Calculations on the (11-20) surface of Ta2CN (P-6m2) (8.9 Å film) with LDA yield an electron work function of 4.2 eV. With r2SCAN, we obtain for the (100) surface of Mg$_{4}$AgCu (No. 97) (6.5 Å thick layer) a specific surface energy of 1.1 J/m². Calculations on neutral magnesium on the lanthanum site in CaMg$_{6}$La (No. 187) (48-atom supercell) with HSE06 yield a density of states within about 0.4 eV of the Fermi energy of 0.563 states/eV per atom. Calculations on a neutral magnesium vacancy in Mg$_{2}$GeO$_{4}$ (No. 70) (28-atom supercell) with r2SCAN yield a total spin magnetic moment of the cell of 2 Bohr magnetons and a maximum spin magnetic moment on a single atom of 0.295 Bohr magnetons. Calculations on tantalum substituting for scandium in Heusler ScPd$_{2}$Sn (No. 225) (substitution level 1/8) with AM05 yield a density of states within about 0.4 eV of the Fermi energy of 0.467 states/eV per atom. Calculations on Co$_{2}$Sb$_{3}$ (No. 167) with PBEsol yield a volume of 19 Å³/atom. With HSE06, we obtain for RuPtAl$_{2}$ (No. 123) a density of states within about 0.4 eV of the Fermi energy of 0.119 states/eV per atom. With r2SCAN+D3(BJ)-ATM, we obtain for nitrogen substituting for oxygen in MgCdZn$_{2}$O$_{4}$ (No. 82) (substitution level 1/16) a theoretical width of the largest electronic gap close to E$_{F}$ of 0.545 eV and a theoretical HOMO-LUMO gap of 0.545 eV.